1. CuBe2 (space group #227), point defect H_i: DFT (r2SCAN) H binding energy (one added atom) -1.03 eV, partial atomic volume of a single added H atom 4.2 Å^3, total magnetic moment of the cell with one extra H atom relative to the pristine cell 0.00 Bohr magnetons
2. Tl4TiS4 (space group #14), start: r²SCAN: GW (G0W0 from r2SCAN) computed band gap 3.34 eV